compound  symmetry  case  functional  remark  result
ordered Mg0.75Cd0.25Te  P-43m  interstitial cobalt, alloy with an ordered atomic arrangement  HSE  -  distance between Co and its nearest neighbor Te in the +2 charge state 2.69 Å; distance between Co and its nearest neighbor Te in the +1 charge state 2.71 Å; distance between Co and its nearest neighbor Cd in the -1 charge state 2.62 Å
rhombohedral Bi2Te3  R-3m  Co on Bi's site  r2SCAN+rVV10  this charge state isn't settled  distance between Co and its nearest neighbor Te in the 0 charge state 2.63 Å; off-center distance of the Co dopant, charge state 0 0.36 Å